alpha-quartz silicon dioxide (space group P3₂21, trigonal), Ptᵢ, spin state with total moment 0 μB for defect charge 0 and 1 μB for defect charge -1 / HSE06 (remark: one charge is never the lowest (negative U); one vibration describes it poorly; such values missed their lab check) / dimensionless Huang–Rhys coupling constant S for the defect relaxing in charge state 0 from its charge -1 geometry 120 / energy of the effective phonon mode at charge 0, 1D configuration coordinate for the 0/-1 transition 14 meV / energy of the effective phonon mode at charge -1, 1D configuration coordinate for the 0/-1 transition 12 meV / PL band width W(0 K) for hole capture by the -1 state 0.53 eV
monoclinic hafnium dioxide (space group P2₁/c, monoclinic), P(Hf), net spin moment: 0 μB for charge +1, 1 μB for charge 0, metastable defect configuration for charge +1 / HISS (remark: one charge is never the lowest (negative U); one vibration describes it poorly; from an extrapolated curve; such values missed their lab check) / dimensionless Huang–Rhys coupling constant S for the defect relaxing in charge state 0 from its charge +1 geometry 110